Calculated properties

LDA run on tetragonal AlHg2AgS4(100) slab in I-42m, 8.6 Å thick film (remark: doubtful: it includes the strain energy of another functional's geometry) finished: surface energy = 0.54 J/m^2
HSE06 run on orthorhombic SrO2(100) slab in Immm, 10.5 Å thick film finished: E_vac − E_CBM = 0.82 eV